Relaxed structures from a DFT study of InCp adsorbed on α-cristobalite SiO2(101) with 4.9 single silanols per nm²

They can include metastable forms and reference structures, such as a clean host or a free molecule. Learned potentials proposed many of the starting structures, and made any amorphous part.

A slab (C5H21InO64Si32), relaxed in r2SCAN+rVV10 with the first 40 atoms held:
123
Lattice="12.8567 0 0 -2.0524 12.6918 0 0 0 29" pbc="T T F"
H 7.08 2.814 5
H 3.353 5.987 5
H -0.375 9.16 5
H 8.755 12.333 5
H 1.73 0.184 5.474
H 10.859 3.357 5.474
H 7.132 6.53 5.474
H 3.405 9.703 5.474
O 5.86 1.102 6.332
O 2.133 4.275 6.332
O 11.262 7.448 6.332
O 7.535 10.621 6.332
Si 6.589 2.542 6.355
Si 2.862 5.715 6.355
Si -0.866 8.888 6.355
Si 8.264 12.061 6.355
Si 2.254 0.294 6.843
O 9.267 0.518 6.773
Si 11.383 3.467 6.843
O 5.539 3.691 6.773
Si 7.656 6.64 6.843
O 1.812 6.864 6.773
Si 3.929 9.813 6.843
O 10.941 10.037 6.773
O 0 2.816 6.898
O 9.129 5.989 6.898
O 5.402 9.162 6.898
O 1.675 12.335 6.898
Si 5.232 0.017 7.345
O 2.383 1.84 7.29
Si 1.505 3.19 7.345
O 11.512 5.013 7.29
Si 10.634 6.363 7.345
O 7.785 8.186 7.29
Si 6.907 9.536 7.345
O 4.058 11.358 7.29
O 7.806 2.577 7.414
O 4.078 5.75 7.414
O 0.351 8.923 7.414
O 9.48 12.096 7.414
Si 10.779 11.24 7.846
Si 9.106 1.718 7.855
O 10.408 2.674 7.864
Si 5.376 4.892 7.856
O 6.68 5.846 7.865
Si 1.648 8.066 7.852
O 2.954 9.017 7.865
O -0.772 12.191 7.865
O 5.271 0.65 8.826
O 1.542 3.837 8.821
O 10.64 6.995 8.831
O 6.94 10.154 8.834
O 10.568 10.671 9.34
O 8.929 1.137 9.354
O 5.174 4.328 9.357
O 1.426 7.511 9.352
O 0.119 2.129 10.206
Si 4.633 0.386 10.277
Si 0.881 3.557 10.258
O 9.221 5.33 10.281
Si 9.999 6.749 10.29
O 5.486 8.511 10.289
Si 6.297 9.915 10.289
O 1.841 11.638 10.271
O 3.586 1.569 10.609
O -0.161 4.736 10.612
O 5.291 11.135 10.617
O 8.991 7.954 10.656
Si 9.426 1.342 10.884
Si 5.662 4.507 10.893
Si 1.938 7.667 10.88
Si -1.757 10.865 10.853
O 3.411 7.04 11.037
O -0.286 10.225 11.011
O 10.905 0.736 11.111
O 7.136 3.886 11.091
O 9.525 2.906 11.262
O 5.77 6.064 11.313
O 2.057 9.217 11.336
O -1.617 12.422 11.26
O 5.8 0.431 11.395
Si 12.451 1.106 11.355
O 2.039 3.57 11.388
Si 8.672 4.272 11.388
O 11.189 6.758 11.389
Si 4.937 7.443 11.384
O 7.457 9.916 11.414
Si 1.238 10.61 11.369
Si 3.356 2.701 11.747
O 8.402 0.542 11.849
O 4.625 3.696 11.838
Si -0.369 5.868 11.751
O 0.916 6.847 11.831
Si 8.802 9.098 11.796
O 10.07 10.1 11.829
Si 5.068 12.257 11.765
O -0.184 1.807 12.813
O 1.444 11.392 12.791
O 8.8 4.91 12.873
O 5.146 8.038 12.881
H 4.999 8.977 13.039
H 0.727 1.788 13.141
O 3.007 1.964 13.161
H 9.688 5.078 13.208
O -0.692 5.168 13.184
H -1.013 8.472 13.209
O 4.816 11.508 13.19
H 3.335 1.061 13.256
H -0.434 4.245 13.289
O 8.711 8.472 13.285
H 7.978 7.876 13.467
H 3.899 11.526 13.485
H 1.024 10.998 13.574
C -0.506 9.002 14
H 1.334 7.791 14.338
H 10.987 10.726 14.355
C 0.729 8.647 14.599
C -0.96 10.201 14.605
C 1.04 9.626 15.574
C -0.002 10.589 15.578
H 1.921 9.642 16.199
H -0.056 11.464 16.209
In -1.131 8.332 16.419

A slab (C5H21InO64Si32), relaxed in r2SCAN+rVV10 with the first 40 atoms held:
123
Lattice="12.8567 0 0 -2.0524 12.6918 0 0 0 29" pbc="T T F"
H 7.08 2.814 5
H 3.353 5.987 5
H -0.375 9.16 5
H 8.755 12.333 5
H 1.73 0.184 5.474
H 10.859 3.357 5.474
H 7.132 6.53 5.474
H 3.405 9.703 5.474
O 5.86 1.102 6.332
O 2.133 4.275 6.332
O 11.262 7.448 6.332
O 7.535 10.621 6.332
Si 6.589 2.542 6.355
Si 2.862 5.715 6.355
Si -0.866 8.888 6.355
Si 8.264 12.061 6.355
Si 2.254 0.294 6.843
O 9.267 0.518 6.773
Si 11.383 3.467 6.843
O 5.539 3.691 6.773
Si 7.656 6.64 6.843
O 1.812 6.864 6.773
Si 3.929 9.813 6.843
O 10.941 10.037 6.773
O 0 2.816 6.898
O 9.129 5.989 6.898
O 5.402 9.162 6.898
O 1.675 12.335 6.898
Si 5.232 0.017 7.345
O 2.383 1.84 7.29
Si 1.505 3.19 7.345
O 11.512 5.013 7.29
Si 10.634 6.363 7.345
O 7.785 8.186 7.29
Si 6.907 9.536 7.345
O 4.058 11.358 7.29
O 7.806 2.577 7.414
O 4.078 5.75 7.414
O 0.351 8.923 7.414
O 9.48 12.096 7.414
Si 1.651 8.067 7.85
Si 10.777 11.237 7.849
Si 9.105 1.718 7.856
O 10.408 2.673 7.865
Si 5.376 4.893 7.854
O 6.681 5.846 7.864
O 2.955 9.02 7.864
O -0.773 12.189 7.865
O 5.276 0.651 8.825
O 1.511 3.821 8.832
O 10.665 6.99 8.829
O 6.944 10.169 8.826
O 10.561 10.653 9.338
O 8.91 1.148 9.356
O 5.167 4.341 9.358
O 1.452 7.512 9.352
Si 4.63 0.39 10.274
O 0.135 2.124 10.284
Si 0.885 3.559 10.296
O 9.232 5.318 10.271
Si 10.027 6.73 10.282
O 5.523 8.491 10.263
Si 6.302 9.912 10.276
O 1.821 11.651 10.256
O 3.599 1.583 10.608
O 9.004 7.93 10.628
O 5.277 11.109 10.619
O -0.15 4.742 10.669
Si 9.419 1.323 10.886
Si 5.678 4.503 10.887
Si 1.967 7.688 10.875
Si 11.095 10.831 10.854
O 7.153 3.875 11.049
O -0.284 10.2 11.001
O 10.892 0.699 11.072
O 3.442 7.062 11.052
O 9.52 2.88 11.302
O 5.804 6.058 11.328
O 2.087 9.243 11.317
O -1.639 12.385 11.266
O 5.794 0.412 11.396
Si 12.429 1.07 11.385
O 2.072 3.584 11.392
Si 8.688 4.258 11.376
O 11.196 6.742 11.397
Si 4.976 7.442 11.376
O 7.471 9.925 11.393
Si 1.235 10.617 11.356
O 8.396 0.514 11.846
Si 3.378 2.706 11.758
O 4.653 3.699 11.844
Si -0.331 5.898 11.795
O 0.945 6.887 11.829
Si 8.79 9.065 11.765
O 10.083 10.032 11.835
Si 5.058 12.236 11.764
O 1.42 11.399 12.779
O 12.549 1.693 12.877
O 8.934 4.855 12.868
O 5.226 8.072 12.861
H 8.727 5.78 13.042
H 4.934 8.978 13.023
H 3.314 1.036 13.227
H 0.574 1.914 13.2
O 3.063 1.966 13.173
O 8.567 8.345 13.21
H -0.997 8.49 13.216
O 4.806 11.477 13.186
O -0.472 5.303 13.292
H 11.613 4.756 13.47
H 7.647 8.316 13.498
H 0.956 11.025 13.547
H 3.9 11.539 13.509
C -0.479 8.998 14.015
H 11.101 10.796 14.347
H 1.283 7.69 14.384
C 0.727 8.581 14.633
C -0.88 10.221 14.611
C 1.071 9.544 15.613
C 0.082 10.559 15.6
H 0.062 11.437 16.23
H 1.943 9.516 16.25
In -1.16 8.354 16.425
